Cd₂Mg₃ZnO₆ (P1); hybrid DFT (HSE06); Θ_D (elastic) 404.5 K
PtZn₃ (P-6m2); DFT-PBEsol; Θ_D (elastic) 274.1 K
Ti5Te (Cmmm); DFT-PBEsol; Θ_D (elastic) 311.0 K
YScZn₄ (C2/m); DFT-PBEsol; Θ_D (elastic) 305.5 K
WTi₂Pt (P4/mmm); DFT-PBEsol; Θ_D (elastic) 349.7 K
BaPdSi₂ (R-3m); DFT-PBEsol; Θ_D (elastic) 271.3 K
Mg₄BiSbN₆ (Cm); PET-MAD-S 1.6 (machine-learned potential); Θ_D (elastic) 475.9 K
Pb₃GeO₈ (R-3); DFT-PBEsol; Θ_D (elastic) 392.2 K
ScNi₄Pb (Cmmm); DFT-PBEsol; Θ_D (elastic) 340.0 K
Sr2ZnAsSb (P21/m); DFT-PBEsol; Θ_D (elastic) 200.8 K
TiNi₂Al₉ (P-1); MEAM (force field); Θ_D (elastic) 458.1 K
Ti₆Mn₃TlSn₂ (Cmmm); DFT-PBEsol; Θ_D (elastic) 306.1 K